{"formula": "the reaction Al(CH3)2F* → Al(CH3)2* + F* on Al/Ru-terminated RuAl(110)", "xc": "RPBE//rev-vdW-DF2", "remark": "this method puts whole depositions too far uphill", "reaction energy relative to isolated adsorbed species, without coadsorbate interactions [eV]": 0.58}
{"formula": "polar Pca2₁ phase of HfO2 with 6.25 cat.% In and compensating vacancies on 1.56% of O sites", "case": "film constrained in plane to the (001) net of the polar phase, biaxially strained by +2%, own lowest-energy orientation, alloy modeled by one Hf30In2O63 SQS", "xc": "DFT (LDA)", "remark": "not checked against measurements", "smallest of the three pseudocubic lattice parameters [angstrom]": 4.924, "intermediate pseudo-cubic cell parameter [angstrom]": 5.087, "length of the longest pseudocubic cell edge [angstrom]": 5.287}
{"formula": "reactant complex of the gas-phase ligand exchange Cu(dmap)2 + Al(CH3)2Cl → Cu(dmap)Cl + Al(dmap)(CH3)2", "case": "doublet; dmap: 1-dimethylamino-2-propoxide", "xc": "r²SCAN-D4//ωB97X-D3(BJ)", "remark": "not checked against measurements", "enthalpy at 298 K with respect to the infinitely separated reactants [kJ/mol]": -186.3}
{"formula": "2H-WSe2 (space group P63/mmc) with O replacing 1% of the Se atoms (3.2×10²⁰ cm⁻³)", "case": "bulk layered material, ordered neutral dopants, lattice constants fixed at pristine r2SCAN+rVV10 values, SOC neglected", "xc": "LAK on r²SCAN+rVV10 geometries", "remark": "not checked against measurements", "number of itinerant carriers in the host bands per dopant": 0.00}
{"formula": "rutile GeO2", "case": "iron dopant on a germanium site, charge -1, spin 5/2, about D2h symmetry, nucleus: O with 3 Ge at 1.87 to 1.89 Å, 4.37 Å from the atom with the most spin, mean of 2 alike", "xc": "hybrid DFT (HSE06)", "p contribution to the site's PAW-sphere spin magnetisation [electrons]": 0.004}
{"formula": "the reaction Hf(NH2)Cl* + H* → Hf(NH2)* + HCl* on Hf/N-terminated HfN(100)", "xc": "rev-vdW-DF2", "remark": "the saddle is only one stage's, and another may be higher; freeing the products takes more than this barrier; DFT didn't follow the whole path; a reactant or product has no intact minimum", "length of the breaking Hf-Cl bond in the transition state [angstrom]": 3.40, "Cl-H bond length in the transition state (forming bond) [angstrom]": 1.33, "ν‡ (magnitude of the imaginary frequency, fixed slab) [cm-1]": 35, "net charge on the adsorbate at the saddle point (Bader partitioning) [e]": -0.04, "ΔZPE‡ (forward) [eV]": 0.00}
{"formula": "amorphous In-Zn oxide (In:Zn = 1:1)", "case": "In atom (bonded to 6 O; 3.65 Å from the defect) at an O vacancy holding two H (charge +2; as one H on metal and a hydroxyl; the missing O was bonded to 2 In and 2 Zn; nearest metals Zn at 1.9 Å, In at 2.1 Å, Zn at 2.6 Å, In at 3.0 Å and In at 3.6 Å)", "xc": "DFT (r2SCAN)", "remark": "such values missed their lab check, which had only other elements; a learned potential made the glass; the sign means little, as η is near 1", "¹¹⁵In C_Q [MHz]": 133, "EFG tensor asymmetry": 0.99}
{"formula": "amorphous In-Zn oxide (In:Zn = 2:1)", "case": "O atom (of a hydroxyl; neighbours Zn at 1.98 Å (which has 4 O), In at 2.09 Å (5 O), In at 2.52 Å (6 O); H at 0.977 Å; 0.98 Å from the defect) at interstitial H (charge -1; as a hydroxyl; nearest metals In at 2.4 Å, In at 2.5 Å, In at 2.6 Å, Zn at 2.6 Å and In at 2.9 Å)", "xc": "LAK on r²SCAN geometries", "remark": "such values missed their lab check; a learned potential made the glass; the structure isn't a minimum in HSE06; it may ionize in a larger cell; metals trap two of the electrons, and in HSE06 such forms are almost never as stable as charge +1; includes a lasting rearrangement of the glass", "nuclear quadrupole coupling constant C_Q of ¹⁷O [MHz]": -5.09, "EFG tensor asymmetry": 0.59}
{"formula": "Nb(110) surface, no adsorbates or surface termination groups", "case": "reaction SiH2Cl2 → SiH2Cl* + Cl* (dissociative adsorption), periodic surface cell, 1.23 nm²", "xc": "r²SCAN+rVV10", "remark": "not checked against measurements; other bonds change too", "overall reaction energy, from the separated reactants to the product [eV]": -5.85}
{"formula": "zinc-blende SZn", "case": "silver-hydrogen pair (Ag_Zn–H_i), charge 0, C3v symmetry, local vibrational mode: the 4th highest of 4, mostly of atoms other than the defect's H, in a phonon gap", "xc": "DFT (r2SCAN)", "remark": "its lab check passed, but had no case like this", "harm. freq. [cm-1]": 230, "harmonic wavenumber with deuterium substituted for the hydrogen atom of the defect [cm-1]": 227, "harmonic vibrational wavenumber after ³²S → ³⁴S substitution of one S atom 1.37 Å from the H of the defect [cm-1]": 225}
{"formula": "amorphous In-Ga oxide (In:Ga = 1:2)", "case": "In atom (neighbours O at 2.02, 2.06, 2.10, 2.16 and 2.28 Å; nearest metal Ga at 3.11 Å; 2.38 Å from the defect) at an O vacancy (charge +2; the missing O was bonded to 1 In and 2 Ga; nearest metals In at 2.4 Å, Ga at 2.5 Å, Ga at 2.6 Å, Ga at 2.8 Å and Ga at 3.2 Å)", "xc": "DFT (r2SCAN)", "remark": "such values missed their lab check, which had only other elements; a learned potential made the glass; includes a lasting rearrangement of the glass", "¹¹⁵In C_Q [MHz]": -296, "EFG tensor asymmetry": 0.53}
{"formula": "Q³ α-cristobalite SiO2(101) surface (4.9 SiOH nm⁻²)", "case": "band of the bend of OH bonded to Si (mixed with the Si-O stretch of OH bonded to Si; motion of the slab's own bonds; 4 modes per cell) at the reacting site before the step O-H* + MoOCl4 → O-MoOCl3* + HCl, supercell cross-section 1.6 nm²", "xc": "r²SCAN+rVV10", "remark": "such values missed their lab check in r2SCAN+rVV10", "lowest harmonic normal-mode frequency within the band [cm-1]": 980, "harmonic vibrational frequency of the band's highest mode [cm-1]": 985}
{"formula": "amorphous HfO2 surface at a coverage of 6.7 OH per nm²", "case": "C atom (bonded to 2 H, and to O and 2 Hf of the surface) of intact adsorbed CH2, surface concentration Γ = 0.84 nm⁻²", "xc": "r²SCAN+rVV10", "remark": "one small patch, and a learned potential made the glass; at best metastable, as a reacted form is lower; a bond of the surface opens", "minimum C–H bond length [angstrom]": 1.10, "longest C–H bond [angstrom]": 1.11, "adsorbate–surface C–O bond length [angstrom]": 1.44, "minimum C–Hf bond distance to the substrate [angstrom]": 2.35, "distance from C to the farthest surface Hf atom bonded to it [angstrom]": 2.54, "height z (z = 0 at the top heavy atom of the adsorbate-free surface) [angstrom]": -2.0}
{"formula": "pre-reaction complex of the gas-phase oxidative addition W(CO)5 + H2S → WH(SH)(CO)5", "case": "spin singlet", "xc": "ωB97M-V//ωB97X-D3(BJ)", "remark": "not checked against measurements", "enthalpy at 298 K with respect to the infinitely separated reactants [kJ/mol]": -108.4}
{"formula": "bare AlAs(110)", "case": "band of the C-C stretch of CH3 bonded to C (mixed with the rock of CH3 bonded to C; the higher in wavenumber of 2 such; 2 modes per cell) at the reacting site after the step AsH2C(CH3)3(g) → AsHC(CH3)3* + H* (at two bonded surface atoms (bare Al and bare As)), supercell cross-section 1.4 nm²", "xc": "r²SCAN+rVV10", "remark": "not checked against measurements; the product may have lower forms", "infrared intensity I_⊥ (per cell, field perpendicular to the surface plane) [km/mol]": 0.9}
{"formula": "amorphous Ga-Zn-O with Ga:Zn = 2:1", "case": "O atom (bonded to 2 Ga and 1 Zn; 2.73 Å from the defect) at interstitial H (charge +1; as a hydroxyl; nearest metals Ga at 2.4 Å, Zn at 2.5 Å, Zn at 2.6 Å, Ga at 2.8 Å and Ga at 3.1 Å)", "xc": "DFT (r2SCAN)", "remark": "not checked against measurements; a learned potential made the glass; without the cell's charged background, about 0.2 eV higher per unit of positive charge; with the core hole its sign may differ", "initial-state oxygen 1s core-electron binding energy minus its mean value in the film without defects [eV]": -0.02, "initial-state contribution to the O 1s binding energy shift, referenced to the same atom with no defect present [eV]": 0.13}
{"formula": "a-In–Ga–Zn–O with cation ratio In:Ga:Zn = 3:1:1", "case": "O atom (neighbours Zn at 1.91 Å (which has 4 O), Zn at 1.97 Å (3 O), In at 2.04 Å (4 O); 2.39 Å from the defect) at an O vacancy (charge 0; the missing O was bonded to 2 In and 2 Zn; nearest metals Zn at 1.6 Å, Zn at 1.8 Å, In at 1.8 Å, In at 2.5 Å and Zn at 3.7 Å)", "xc": "r²SCAN with half a core hole", "remark": "such values missed their lab check; a learned potential made the glass", "O K-edge NEXAFS onset shift referenced to the same atom without the defect [eV]": -0.32, "ΔE_centroid (O K-edge XAS, relative to the same atom without the defect) [eV]": -0.08}
{"formula": "bare Mo(110)", "case": "band of the up-and-down vibration of H bonded to three Mo (mixed with the in-plane vibration of H bonded to three Mo; one mode per cell) at the reacting site after the step C5H5* → C5H4* + H* (earlier: Cp is adsorbed alone), 1.1 nm² cell", "xc": "r²SCAN+rVV10", "remark": "the product may have lower forms", "relative contribution of the named vibration to the band [%]": 66}
{"formula": "amorphous In2O3", "case": "O atom (bonded to 3 In at 2.09 to 2.21 Å), quenched, defect-free, sample ID 5", "xc": "LAK on r²SCAN geometries", "remark": "such values missed their lab check; a learned potential made the glass", "nuclear quadrupole coupling constant C_Q of ¹⁷O [MHz]": 3.26}
{"formula": "adsorbed H on PF3-precovered (2.9 nm⁻²) Ni-terminated δ-Ni2Si(100) (cell axes ordered b < a < c)", "case": "cell cross-section 1.05 nm^2", "xc": "optB88-vdW//rev-vdW-DF2", "remark": "the same calculation in rev-vdW-DF2 missed its lab check on clean surfaces", "H2(g)-referenced formation energy [eV]": -0.28, "adsorption energy relative to that on the clean surface (positive = destabilized) [eV]": -0.06}
{"formula": "B2Ta", "sg": "P6/mmm", "case": "Si_i migration", "xc": "optB86b-vdW on r²SCAN geometries", "remark": "not checked against measurements", "relative energy of the true interstitial configuration, referenced to the most stable configuration with the atom on a host site [eV]": 3.06}
{"formula": "reaction CuCl* → Cu* + Cl* on Al-terminated θ-CuAl2(001) precovered with 19.2 H per nm²", "case": "cell cross-section 1.46 nm^2", "xc": "harmonic transition-state theory on rev-vdW-DF2", "remark": "this method missed its lab check on clean surfaces' barriers; the surface itself rearranges; the barrier may be too high, as the path starts above the reactants' lowest state; the saddle has no imaginary mode on a rigid slab; the layer rearranges into a higher form than its reference, and a lower one may exist; the saddle is mainly another motion than the bond's breaking", "log₁₀(k_−1/s⁻¹), reverse step, per site with θ = 1 for each reacting adsorbate, T = 300 °C": 6.2}
{"formula": "Ge", "case": "rhodium substitutional, global-minimum configuration found for each charge state", "xc": "hybrid DFT (HSE06)", "remark": "the spin is unsure", "lowest eigenvalue of the elastic dipole tensor in charge state -1, with the Fermi level at the VBM (positive for lattice expansion) [eV]": -8.6, "median eigenvalue of P_ij for q = -1 and E_F = E_v (positive = lattice expansion) [eV]": -6.8, "largest elastic dipole eigenvalue at charge -1, Fermi energy at the valence-band maximum (positive if the lattice expands) [eV]": 8.2}
{"formula": "4H-CSi", "case": "chlorine dopant on a carbon site adjacent to a vanadium dopant on a silicon site, 4H polytype, charge -1, spin 3/2, on the hexagonal site of C and the hexagonal site of Si, about Cs symmetry, nucleus: Cl with 2 Si at 2.19 to 2.20 Å and 1 V at 2.34 Å, part of the defect, 2.34 Å from the atom with the most spin", "xc": "DD-PBE0 on HSE06 geometries", "remark": "the sign means little, as η is near 1", "³⁵Cl NQCC [MHz]": 20.1}
{"formula": "Ag(111) (clean surface)", "case": "ordered monolayer of the phosphonic acid C11H25O4P (R-PO(OH)2 → RPO3H* + ½ H2, R = 11-hydroxyundecyl), surface density 3.47 molecules per nm², 1 in each cell", "xc": "r²SCAN+rVV10 on rev-vdW-DF2 geometries", "remark": "this kind of calculation missed its lab check; such changes were mostly too negative", "WF shift vs. uncoated substrate [eV]": -0.05}
{"formula": "α-In2Se3-type monolayer In2S2Se (S-In-Se-In-S, bottom to top)", "case": "coherent switching, fixed cell, transition state", "xc": "r²SCAN+rVV10", "remark": "not checked against measurements", "largest In-Se separation within the 6-atom coordination shell of In [angstrom]": 2.99}
{"formula": "thermal ALD of MoSi2 on Mo/Si-terminated tetragonal MoSi2(110) from MoF6, then Si2H6", "case": "doses: 10 Pa for 2 s then 100 Pa for 10 s, with 5 s purges", "xc": "a mean-field microkinetic model on rev-vdW-DF2 (worse than guessing on published processes)", "remark": "this model missed its lab check; some by-products' volatility is assumed; saturation is unsure, as dense layers rebuild the surface; by-products leave only because the model's crowding weakens their binding; self-limited growth; the amount may depend on the film's assumed reach; the outcome rests on a by-product's vapour pressure, which is very unsure", "net areal density of Mo atoms added per cycle at 100 °C [atoms/nm²]": 1.6, "net areal density of Si atoms added per cycle at 100 °C [atoms/nm²]": 3.3}
{"formula": "amorphous In-Zn-O with In:Zn = 1:5", "case": "O atom (bonded to 1 In and 3 Zn; 2.93 Å from the defect) at an O vacancy (charge 0; the missing O was bonded to 2 In and 2 Zn; nearest metals Zn at 1.7 Å, In at 1.9 Å, In at 2.3 Å, Zn at 2.3 Å and Zn at 2.9 Å)", "xc": "DFT (r2SCAN)", "remark": "such values missed their lab check; a learned potential made the glass; it may ionize in a larger cell", "nuclear quadrupole coupling constant C_Q of ¹⁷O [MHz]": -1.89, "EFG tensor asymmetry": 0.82}
{"formula": "CH3C(O)O* dissociation to CH3CO* + O* at the (111) surface of platinum", "xc": "rev-vdW-DF2", "remark": "not checked against measurements", "reaction energy relative to isolated adsorbed species, without coadsorbate interactions [eV]": 0.64}
{"formula": "the gas-phase silylation W(CH3)6 + Si2H6 → W(SiH3)(CH3)5 + SiH3CH3", "xc": "transition-state theory with Eckart tunneling on ωB97M-V//ωB97X-D3(BJ)", "remark": "not checked against measurements; part of the path wasn't followed, so the barrier may be higher", "log10 of the bimolecular rate constant in cm³/(molecule·s) at 100 °C (high-pressure limit)": -34.3, "log10 of the bimolecular rate constant in cm³/(molecule·s) at 200 °C (high-pressure limit)": -30.7, "log10 of the bimolecular rate constant in cm³/(molecule·s) at 300 °C (high-pressure limit)": -28.3, "log10 of the bimolecular rate constant in cm³/(molecule·s) at 400 °C (high-pressure limit)": -26.7}
{"formula": "hydroxylated anatase TiO2(001), with 4.7 terminal OH per nm²", "case": "O atom (in C3H9O3Ti; bonded to C and Ti, and to Ti of the surface) of the adsorbed product of the step O-H* + Ti(OMe)4 → O-Ti(OMe)3* + MeOH, coverage 0.78 per nm²", "xc": "HSE06 ΔSCF on r²SCAN+rVV10 geometries", "remark": "not checked against measurements; the real surface's full reconstruction is left out; the product may have lower forms", "core-level O 1s binding-energy shift (relative to O bonded to C and Ti in gaseous Ti(OMe)4) [eV]": 0.38}
{"formula": "SiY", "sg": "Cmcm", "case": "randomly placed Si atoms on Y sites, Y-site fraction 12%, overall site fraction 6.2/100", "xc": "LDA on PBEsol geometries", "remark": "many defects may have changed form on relaxing", "g(E_F), electronic density of states per atom at the Fermi level [states/(eV atom)]": 0.53}